Calculated properties

Bi3S4 (P21/m, no. 11); r²SCAN, from the Fermi surface; ⟨ħω_p⟩: 3.74 eV
Th3C5 (C2, no. 5); r²SCAN+rVV10, from the Fermi surface; ⟨ħω_p⟩: 4.38 eV